Calculated properties

With r2SCAN+rVV10, we obtain for a (10-12)-oriented hexagonal Pr5AgSn3 surface (P63/mcm) a γ_surf of 1.1 J/m^2.

With r2SCAN+D4, we obtain for a (130)-oriented orthorhombic GeTe surface (Cmcm) a γ_surf of 0.2 J/m^2.

Calculations on a (0001)-oriented hexagonal CdHf4N3 surface (P63/mmc) with r2SCAN meta-GGA yield a γ_surf of 1.5 J/m^2.

Calculations on a (31-42)-oriented rhombohedral Sc6VO12 surface (R-3) with r2SCAN meta-GGA yield a γ_surf of 0.8 J/m^2.

Calculations on the (111) surface of ScCu4Sn (F-43m) with r2SCAN meta-GGA yield a γ_surf of 0.9 J/m^2.

Calculations on a (210)-oriented tetragonal KPt4Ga4 surface (I422) with r2SCAN meta-GGA yield a γ_surf of 0.7 J/m^2.

With r2SCAN meta-GGA, we obtain for the (101) surface of Pr4Cu3Bi8 (P-42m) a γ_surf of 0.7 J/m^2.

With r2SCAN+rVV10, we obtain for the (110) surface of AgTe5 (Cmcm) a γ_surf of 0.4 J/m^2.

Calculations on a (112)-oriented tetragonal SrPdSn3 surface (I4mm) with r2SCAN meta-GGA yield a γ_surf of 0.6 J/m^2.

With r2SCAN meta-GGA, we obtain for a (001)-oriented monoclinic Pd5Pt5In2 surface (C2/m) a γ_surf of 1.7 J/m^2.

With r2SCAN meta-GGA, we obtain for the (112) surface of HfCoGe (Pnma) a γ_surf of 2.0 J/m^2.

Calculations on the (110) surface of Sn7WO16 (Immm) with r2SCAN meta-GGA yield a γ_surf of 1.1 J/m^2.